the Ir-Pd-Al compound IrPd₅Al₆ (space group Immm) was studied in r2SCAN meta-GGA, where its mean atomic volume equals 14.1 Å³/atom.